First-principles data

Calculations on C₆F₄Br₂ [P2₁/c] with r2SCAN+D3(BJ) yield a formation enthalpy of -0.65 eV per atom.